Simulation summary

formula, space group, method, result
CaPtGeSi2, I4mm, r²SCAN, interband ε2 (0.5 eV) 36; interband ε2 (0.75 eV) 62; interband ε2 (1 eV) 41; interband ε2 (1.25 eV) 35; interband ε2 (1.5 eV) 20; interband ε2 (2 eV) 13
Cr4RuRh, F-43m, r²SCAN, interband ε2 (3 eV) 26; interband ε2 (5 eV) 11
RuCu2Zn5, I4/mmm, r²SCAN, interband ε2 (0.5 eV) 72; interband ε2 (0.75 eV) 35; interband ε2 (1 eV) 28; interband ε2 (1.25 eV) 24; interband ε2 (1.5 eV) 18; interband ε2 (2 eV) 18
MgCoNiGa, F-43m, r²SCAN, interband ε2 (3 eV) 8.5; interband ε2 (5 eV) 8.5
ScRuGa2, Fm-3m, r²SCAN, interband ε2 (0.5 eV) 51; interband ε2 (0.75 eV) 23; interband ε2 (1 eV) 10; interband ε2 (1.25 eV) 10; interband ε2 (1.5 eV) 13; interband ε2 (2 eV) 16
BaAgS5, C2/c, r2SCAN+rVV10, interband ε2 (0.5 eV) 12; interband ε2 (0.75 eV) 9.6; interband ε2 (1 eV) 4.8; interband ε2 (1.25 eV) 2.4; interband ε2 (1.5 eV) 3.4; interband ε2 (2 eV) 1.5
Sr3Rh7Si2, R-3m, r²SCAN, interband ε2 (3 eV) 9.9; interband ε2 (5 eV) 5.7
Ga4Al2Bi, C2/m, r²SCAN, interband ε2 (3 eV) 10; interband ε2 (5 eV) 2.1
La4P3Se, Cmmm, r2SCAN+rVV10, interband ε2 (0.5 eV) 1.6; interband ε2 (0.75 eV) 0.36; interband ε2 (1 eV) 0.19; interband ε2 (1.25 eV) 0.34; interband ε2 (1.5 eV) 1.3; interband ε2 (2 eV) 5.2
InTi4N3, P6_3/mmc, r²SCAN, interband ε2 (3 eV) 9.4; interband ε2 (5 eV) 9.8
NiPdTe4, P2/m, r2SCAN+rVV10, interband ε2 (3 eV) 7.6; interband ε2 (5 eV) 4.1
YCuGa2, Cmcm, r²SCAN, interband ε2 (0.5 eV) 48; interband ε2 (0.75 eV) 31; interband ε2 (1 eV) 20; interband ε2 (1.25 eV) 18; interband ε2 (1.5 eV) 14; interband ε2 (2 eV) 12
La5Ge3P, P63/mcm, r²SCAN, interband ε2 (0.5 eV) 21; interband ε2 (0.75 eV) 25; interband ε2 (1 eV) 27; interband ε2 (1.25 eV) 21; interband ε2 (1.5 eV) 14; interband ε2 (2 eV) 15
Mg2Pt3Sb, R-3m, r²SCAN, interband ε2 (3 eV) 9.5; interband ε2 (5 eV) 6.1
Rh3Pd, P4/mmm, r²SCAN, interband ε2 (0.5 eV) 254; interband ε2 (0.75 eV) 122; interband ε2 (1 eV) 67; interband ε2 (1.25 eV) 47; interband ε2 (1.5 eV) 41; interband ε2 (2 eV) 26
Sr2MgAu2, P4/mbm, r²SCAN, interband ε2 (0.5 eV) 62; interband ε2 (0.75 eV) 38; interband ε2 (1 eV) 23; interband ε2 (1.25 eV) 20; interband ε2 (1.5 eV) 17; interband ε2 (2 eV) 12